{"compound": "Ga3Zn3Hf", "space_group": "R-3m, No. 166", "method": "MS1", "theoretical band gap E_g [eV]": 0.00}
{"compound": "Au5In", "space_group": "C2/m", "method": "mBEEF", "density of states N(E) averaged over approximately E_F ± 0.2 eV [states/eV per atom]": 0.291}